Simulation summary

Ge1 Ni1 Y1 (Pnma, no. 62), r²SCAN meta-GGA geometry, axes labelled c, a, b from longest to shortest / LAK / ballistic conductance per area (across the (001) plane): 0.370 ×10¹⁵ S/m² / ballistic conductance per area (across the (100) plane): 0.414 ×10¹⁵ S/m² / ballistic conductance per area (across the (010) plane): 0.590 ×10¹⁵ S/m² / ballistic conductance per area (across the (110) plane): 0.543 ×10¹⁵ S/m² / ballistic conductance per area (across the (101) plane): 0.399 ×10¹⁵ S/m² / ballistic conductance per area (across the (011) plane): 0.552 ×10¹⁵ S/m²
lanthanum diiodide (I4/mmm, no. 139), r2SCAN-relaxed structure / PBEsol (remark: without dispersion, so weakly bound layers or chains may lie too far apart) / ballistic conductance per area (across the (001) plane): 0.0373 ×10¹⁵ S/m² / ballistic conductance per area (across the (100) plane): 0.218 ×10¹⁵ S/m² / ballistic conductance per area (across the (110) plane): 0.241 ×10¹⁵ S/m² / ballistic conductance per area (across the (101) plane): 0.211 ×10¹⁵ S/m² / ballistic conductance per area (across the (111) plane): 0.237 ×10¹⁵ S/m²
Ga1 Pd1 Sc1 (Pnma, no. 62), r²SCAN meta-GGA geometry, axes labelled c, a, b from longest to shortest / HSE06 / ballistic conductance per area (across the (001) plane): 0.416 ×10¹⁵ S/m² / ballistic conductance per area (across the (100) plane): 0.645 ×10¹⁵ S/m² / ballistic conductance per area (across the (010) plane): 0.516 ×10¹⁵ S/m² / ballistic conductance per area (across the (110) plane): 0.610 ×10¹⁵ S/m² / ballistic conductance per area (across the (101) plane): 0.606 ×10¹⁵ S/m² / ballistic conductance per area (across the (011) plane): 0.495 ×10¹⁵ S/m²
CaGa2Al2 (I4/mmm), r2SCAN structure / r2SCAN+SOC / ballistic conductance per area (across the (001) plane): 0.285 ×10¹⁵ S/m² / ballistic conductance per area (across the (100) plane): 0.452 ×10¹⁵ S/m² / ballistic conductance per area (across the (110) plane): 0.456 ×10¹⁵ S/m² / ballistic conductance per area (across the (101) plane): 0.429 ×10¹⁵ S/m² / ballistic conductance per area (across the (111) plane): 0.446 ×10¹⁵ S/m²